Computed values

PBE run on trigonal ScGaAlN3 (11-20) surface in P3m1, No. 156, 9.7 Å slab finished: theoretical minimum direct band gap = 1.947 eV